bare Si(100), with buckled dimers (p(2×2)), surface Si atom (bonded to 3 Si, and to N of the adsorbate; 0.2 Å below the adsorbate-free surface's top heavy atom) beside reacted SiH3(NEt2) (split into SiH3 (on Si) and C4H10N (on Si)), coverage 0.85 per nm² / r2SCAN+rVV10 (remark: other products may be lower) / length of the shortest silicon–silicon bond 2.36 angstrom / longest Si–Si bond length 2.42 angstrom / bond length between surface Si and adsorbate N 1.72 angstrom